First-principles data

formula; system; method; remark; result
SiLaOxNy glass (Si:La = 65:35, O:N = 92:8); -; a learned potential; -; "density 3.914 g/cm3; number density n 68.621 atoms/nm³; mean cation coordination number 5.102"
amorphous Ge27Sb10Se34Te29; -; r²SCAN+rVV10; a learned potential made the glass; "harmonic lattice specific heat C_V at 100 K 0.195 J/(g K); harmonic lattice specific heat C_V at 150 K 0.225 J/(g K); harmonic lattice specific heat C_V at 200 K 0.239 J/(g K); harmonic lattice specific heat C_V at 250 K 0.246 J/(g K); harmonic lattice specific heat C_V at 300 K 0.250 J/(g K); harmonic lattice specific heat C_V at 400 K 0.255 J/(g K)"
Ge0.09Sb0.15Te0.32S0.44 glass; -; r²SCAN+rVV10; a learned potential made the glass; "harmonic lattice specific heat C_V at 100 K 0.207 J/(g K); harmonic lattice specific heat C_V at 150 K 0.248 J/(g K); harmonic lattice specific heat C_V at 200 K 0.271 J/(g K); harmonic lattice specific heat C_V at 250 K 0.284 J/(g K); harmonic lattice specific heat C_V at 300 K 0.292 J/(g K); harmonic lattice specific heat C_V at 400 K 0.300 J/(g K)"
Ge0.49Sb0.19Te0.32 glass; -; r²SCAN+rVV10; a learned potential made the glass; "harmonic lattice specific heat C_V at 100 K 0.187 J/(g K); harmonic lattice specific heat C_V at 150 K 0.216 J/(g K); harmonic lattice specific heat C_V at 200 K 0.230 J/(g K); harmonic lattice specific heat C_V at 250 K 0.237 J/(g K); harmonic lattice specific heat C_V at 300 K 0.241 J/(g K); harmonic lattice specific heat C_V at 400 K 0.245 J/(g K)"
SiAlOxNy glass (Si:Al = 70:30, O:N = 65:35); -; r²SCAN+rVV10; "a learned potential made the glass; this method failed its lab check; its conductivities tend to be low"; κ_AF(600 K) 1.42 W m⁻¹ K⁻¹
amorphous Zn42Ga30Sn28 oxide; -; r²SCAN+rVV10; a learned potential made the glass; "harmonic lattice specific heat C_V at 500 K 0.520 J/(g K); harmonic lattice specific heat C_V at 600 K 0.537 J/(g K)"
SiSrOxNy glass (Si:Sr = 84:16, O:N = 27:73); -; r²SCAN+rVV10; a learned potential made the glass; density 3.14 g/cm3
Al0.29Ti0.27Zr0.25Hf0.19O1.855 glass; -; r²SCAN+rVV10; "a learned potential made the glass; this method failed its lab check; its conductivities tend to be low"; "AF thermal conductivity at 300 K 1.01 W m⁻¹ K⁻¹; thermal diffusivity at 300 K 0.396 mm²/s"
Sn0.79Zn0.21O1.79 glass; -; r²SCAN+rVV10; a learned potential made the glass; "Cahill-Pohl minimum thermal conductivity at 300 K 0.96 W m⁻¹ K⁻¹; κ_min (Cahill-Pohl, high-T limit) 1.1 W m⁻¹ K⁻¹; longitudinal sound velocity 5.23 km s⁻¹; transverse elastic wave velocity 2.69 km s⁻¹"
amorphous Si33Te67; -; r²SCAN with HSE06's shift; a learned potential made the glass; index of refraction at 1550 nm 2.893
Ta0.78Si0.22O2.39 glass; -; r²SCAN+rVV10; a learned potential made the glass; density 6.44 g/cm3
SiOxNy glass (O:N = 81:19); -; r²SCAN+rVV10; a learned potential made the glass; "high-frequency dielectric constant 2.52; ε(0) 4.77"
Ga0.05As0.3Sb0.15Se0.5 glass; -; r²SCAN+rVV10; "a learned potential made the glass; this method failed its lab check; its conductivities tend to be low"; "AF thermal conductivity at 300 K 0.152 W m⁻¹ K⁻¹; thermal diffusivity at 300 K 0.111 mm²/s"
SiBAlOxNy glass (Si:B:Al = 60:23:17, O:N = 65:35); -; r²SCAN; a learned potential made the glass; ε_s 5.672
amorphous Ta68Hf18Y14 oxide; -; r²SCAN+rVV10; a learned potential made the glass; "Cahill-Pohl minimum thermal conductivity at 300 K 0.80 W m⁻¹ K⁻¹; κ_min (Cahill-Pohl, high-T limit) 0.87 W m⁻¹ K⁻¹; longitudinal sound velocity 4.31 km s⁻¹; transverse elastic wave velocity 2.28 km s⁻¹"
amorphous Ge23Sb18Si18Se41; -; r²SCAN+rVV10; a learned potential made the glass; "harmonic lattice specific heat C_V at 100 K 0.209 J/(g K); harmonic lattice specific heat C_V at 150 K 0.253 J/(g K); harmonic lattice specific heat C_V at 200 K 0.279 J/(g K); harmonic lattice specific heat C_V at 250 K 0.293 J/(g K); harmonic lattice specific heat C_V at 300 K 0.303 J/(g K); harmonic lattice specific heat C_V at 400 K 0.313 J/(g K)"
amorphous Si69Mg31 oxide; -; r²SCAN+rVV10; a learned potential made the glass; "density 2.525 g/cm3; tensile modulus 78.806 GPa; mean cation coordination number 4.195; average bond length d_avg 1.760 Å; energy of formation -2.956 eV atom⁻¹"
amorphous As29Ge27Te44; -; r²SCAN; a learned potential made the glass; ε_s 22.204
Al0.85La0.15O1.5 glass; -; r²SCAN; a learned potential made the glass; ε_s 10.982
Al–Hf–O glass (25 at.% Al, 12.5 at.% Hf and 62.5 at.% O); substitutional carbon impurity at the oxygen site, mean value for the sites sampled; HSE; "this method failed its lab check; a learned potential made the glass"; "effective Hubbard correlation energy U of the defect in the +1 charge state 0.26 eV; effective Hubbard correlation energy U of the defect in the 0 charge state 0.53 eV; effective Hubbard correlation energy U of the defect in the -1 charge state 0.13 eV"
AlSiOxNy glass (Al:Si = 51:49, O:N = 72:28); -; a learned potential; -; "density 2.778 g/cm3; number density n 82.746 atoms/nm³; mean cation coordination number 4.159"
amorphous SrTiO3; In on Sr's site, mean over sites; HSE; "this method missed its lab check; a learned potential made the glass"; "vertical (Franck–Condon) 0 → +1 transition level above the VBM 1.95 eV; vertical CTL (0 → +1) depth from the CBM 2.86 eV; vertical (Franck–Condon) 0 → -1 transition level above the VBM 4.37 eV; vertical CTL (0 → -1) depth from the CBM 0.43 eV; vertical (Franck–Condon) -1 → 0 transition level above the VBM 1.48 eV; vertical CTL (-1 → 0) depth from the CBM 3.33 eV"
Hf0.76Mg0.19La0.05O1.785 glass; -; r²SCAN+rVV10; a learned potential made the glass; "high-frequency dielectric constant 4.18; ε(0) 19.0"
Ge0.12Si0.26Te0.09S0.53 glass; -; r²SCAN with HSE06's shift; "a learned potential made the glass; this method failed a lab check: Tauc gap, between like materials"; calculated band gap energy by the Tauc method 2.025 eV